First-principles data

| Formula | Symmetry | Theory | Result |
|---|---|---|---|
| SrSnHgO2Cl2 | Cm | DFT-PBEsol | theoretical density 5.798 g/cc; average nearest-neighbour interatomic distance 2.383 Å; unit-cell parameter a 11.72 Å; b lattice parameter 3.831 Å; conventional-cell β 122.7 deg |
| La2PtGa3 | #44 | DFT (r2SCAN) | theoretical density 8.008 g/cc; average nearest-neighbour interatomic distance 2.744 Å; unit-cell parameter a 4.174 Å; b lattice parameter 4.439 Å; lattice constant c 15.27 Å; mean distance between the gallium site and the 3 closest atoms 2.505 Å |
| Hf3Se2 | #139 | r2SCAN+D3(BJ) | theoretical density 10.96 g/cc; average nearest-neighbour interatomic distance 2.737 Å; unit-cell parameter a 3.536 Å; lattice constant c 16.81 Å; mean distance between the selenium site and the 5 closest atoms 2.737 Å |
| FeGa2Si | #194 | DFT-PBEsol | theoretical density 6.905 g/cc; average nearest-neighbour interatomic distance 2.431 Å; unit-cell parameter a 3.980 Å; lattice constant c 7.830 Å; mean distance between the gallium site and the 11 closest atoms 2.642 Å |